{"compound": "SiH3SiH2 adsorbed on Mo(111)", "method": "rev-vdW-DF2", "remark": "some starts fell apart, so it may be short-lived", "nearest-neighbour Si_ads–Mo_surf distance [Å]": 2.50, "nearest-neighbour H_ads–Mo_surf distance [Å]": 1.94, "largest Si-H bond length inside the adsorbate [Å]": 1.65, "adsorbate Si–Si bond length [Å]": 2.43}
{"compound": "adsorbed SiH3F on Si-terminated Mo3Si(110)", "method": "rev-vdW-DF2", "nearest-neighbour Si_ads–Mo_surf distance [Å]": 2.62, "shortest adsorbate-surface Si-Si bond length [Å]": 2.70, "nearest-neighbour H_ads–Mo_surf distance [Å]": 1.81, "F–Si bond length in the adsorbate [Å]": 1.63, "largest Si-H bond length inside the adsorbate [Å]": 1.70}
{"compound": "SiH2I(ads) on Si-terminated t-MoSi2(112) (Mo precoverage = 19.4 nm⁻²)", "system": "lateral cell area: 1.24 nm²", "method": "rev-vdW-DF2", "remark": "the surface itself rearranges; an adsorbed state may be short-lived", "nearest-neighbour Si_ads–Mo_surf distance [Å]": 2.44, "nearest-neighbour H_ads–Mo_surf distance [Å]": 1.92, "nearest-neighbour I_ads–Mo_surf distance [Å]": 2.83, "largest Si-H bond length inside the adsorbate [Å]": 1.67, "Si–I bond length in the adsorbate [Å]": 2.67}